Computed values

- Zn8SeTe7 (Pmm2): HSE06 theoretical smallest direct gap 1.930 eV, direction-averaged hole mass mh (harmonic mean) 0.239 mₑ
- Ca1 In1 Sb1 Se1 (No. 160): PBEsol V/N 35.2 A^3/atom
- C2 Cr1 N2 W3 (No. 156): HSE06 V/N 9.6 A^3/atom
- Nb5W4Ta (P4/mmm): r2SCAN (remark: doubtful) arithmetic mean of the Voigt and Reuss shear moduli 60.51 GPa, Hill-averaged Young's modulus 166.7 GPa, C44 45.60 GPa, Voigt-Reuss-Hill Poisson ratio ν_VRH 0.378, longitudinal wave speed cL in a polycrystal 4.787 km s⁻¹, polycrystalline shear wave velocity 2.122 km s⁻¹
- Mo5 Sn1 (No. 65), in the unit cell of Ta5Sn: SOGGA density of states N(E) averaged over approximately EF ± 0.2 eV 1.064 states/eV per atom
- Cs1 Cu1 Se1 (No. 63): PBEsol arithmetic mean of the Voigt and Reuss shear moduli 6.26 GPa, Hill-averaged Young's modulus 16.63 GPa, Voigt-Reuss-Hill Poisson ratio ν_VRH 0.328, longitudinal wave speed cL in a polycrystal 2.383 km s⁻¹, polycrystalline shear wave velocity 1.206 km s⁻¹
- Ni1 W4 (No. 87): EAM (force field) arithmetic mean of the Voigt and Reuss shear moduli 118.9 GPa, Hill-averaged Young's modulus 303.7 GPa, C11 370.0 GPa, C12 138.1 GPa, C13 157.1 GPa, C33 405.8 GPa
- Ge4SnSTe2Se2 (C2/m): r2SCAN D_calc 5.628 g/cc, mean nearest-neighbour distance 2.663 angstrom, unit-cell parameter a 13.12 angstrom, b lattice parameter 5.828 angstrom, c lattice constant 9.176 angstrom, angle β between the conventional lattice vectors a and c 134.0 °